{"formula": "Mg2AgGaSe2S2", "sg": "Fmm2", "xc": "LDA (VWN)", "remark": "doubtful: it includes the strain energy of another functional's geometry", "mixing enthalpy with respect to I-42m Mg2AgGaS4 and I-42m Mg2AgGaSe4 [meV atom⁻¹]": 5.169}